Ag3CdNiSe4 (P-43m), spins ferromagnetic by DFT (PBEsol) -> net magnetization 0.11 Bohr magnetons per atom
Ag2GaVTe4 (I-4) by DFT (PBE) -> net magnetization 0.25 Bohr magnetons per atom
CuCrS2 (R3m) by DFT (PBE) -> net magnetization 0.75 Bohr magnetons per atom
monoclinic ordered CoGe0.4Si0.6 (C2/m, No. 12), +1.5% biaxial strain parallel to (001), zero out-of-plane strain by DFT (PBEsol) -> net magnetization 0.19 Bohr magnetons per atom
tetragonal GdLiOS (P4/nmm, No. 129), biaxially strained by +1% in the (001) plane by DFT (PBE) -> net magnetization 1.75 Bohr magnetons per atom
tetragonal Gd2MoO8Si (I-4, No. 82), biaxially strained by +0.75% in the (001) plane by DFT (PBEsol) -> net magnetization 1.17 Bohr magnetons per atom
tetragonal FeLa2MnO6 (P4/mmm, No. 123) by DFT (PBE) -> net magnetization 0.65 Bohr magnetons per atom
CuAu-type NiPt by r2SCAN meta-GGA (remark: doubtful) -> net magnetization 0.62 Bohr magnetons per atom [experiment: NiPt (disordered, Fm-3m): saturation moment per atom = 0.25 μB (disordered, vibrating sample magnetometer)]
AgCrZrTe4 (P2/m) by DFT (PBEsol) -> net magnetization 0.42 Bohr magnetons per atom
trigonal Ba2CrMnO6 (P-3m1, No. 164) by DFT (PBE) -> net magnetization 0.38 Bohr magnetons per atom
L12 Co3Ti by DFT (PBEsol) -> net magnetization 0.69 Bohr magnetons per atom
Bi2CoAlO6 (Pmm2) by RPBE (remark: not the ground state) -> net magnetization 0.40 Bohr magnetons per atom
monoclinic CdGe4Ni3O8 (Pm, No. 6) by r2SCAN meta-GGA (remark: not the ground state) -> net magnetization 0.38 Bohr magnetons per atom
tetragonal Fe (I4/mmm, No. 139), uniaxially strained by +1.6% along [100], zero transverse strain by DFT (PBEsol) -> net magnetization 0.00 Bohr magnetons per atom [experiment: Fe (bct, I4/mmm): saturation moment per atom = 2.2 μB (40 K, 0.8 nm film on MgO(001), Au capped, polarised neutron reflection)]
Fe2IrB2 (Pnnm) by DFT (PBE) -> net magnetization 0.78 Bohr magnetons per atom
hexagonal AgCo (P-6m2, No. 187) by DFT (PBEsol) -> net magnetization 0.84 Bohr magnetons per atom